DFT results

a-In-Zn-O (cation ratio In:Zn = 1:2), Zn atom (bonded to 4 O at 1.96 to 2.02 Å), quenched structure 3, no defects
functional: r²SCAN with semicore states
remark: such values missed their lab check; a learned potential made the glass; the sign means little, as η is near 1
⁶⁷Zn quadrupolar coupling constant C_Q: -11.6 MHz

amorphous phase of In-Ga-Zn-O with 3:2:1 cation stoichiometry, Zn atom (bonded to 5 O; 3.80 Å from the defect) at an O vacancy with one H 2.8 Å away (charge -1; as H on metal; the missing O was bonded to 4 In; the metals nearest to the vacant site are In at 1.7 Å, In at 2.0 Å, In at 2.2 Å, In at 2.4 Å and Ga at 3.4 Å)
functional: HSE06 on r²SCAN geometries
remark: such values missed their lab check; a learned potential made the glass; it may ionize in a larger cell; metals trap two of the electrons, and in HSE06 such forms are almost never as stable as charge +1
⁶⁷Zn quadrupolar coupling constant C_Q: 16.5 MHz

amorphous phase of In-Ga-Zn-O with 3:1:1 cation stoichiometry, Zn atom (bonded to 4 O; 2.81 Å from the defect) at interstitial H (charge +1; as a hydroxyl; nearest metals Ga at 2.4 Å, In at 2.6 Å, In at 2.7 Å, Zn at 2.8 Å and In at 3.0 Å)
functional: HSE06 on r²SCAN geometries
remark: such values missed their lab check; a learned potential made the glass
⁶⁷Zn quadrupolar coupling constant C_Q: 12.1 MHz

amorphous Ga-Zn oxide (Ga:Zn = 1:1), Zn atom (bonded to 5 O; to 4 O without the defect; 3.96 Å from the defect) at an O vacancy holding two H (charge 0; as two H on metals; the missing O was bonded to 2 Ga and 1 Zn; nearest metals Ga at 1.8 Å, Ga at 2.1 Å, Zn at 2.1 Å, Ga at 3.5 Å and Zn at 3.7 Å)
functional: r2SCAN
remark: such values missed their lab check; a learned potential made the glass
⁶⁷Zn quadrupolar coupling constant C_Q: 20.6 MHz
EFG asymmetry parameter η: 0.67